Computed values

[LDA] Mo4SSe3Te4 in Cm, [010]–[100] shear strain: +1.2%: calculated minimum vertical band gap = 0.981 eV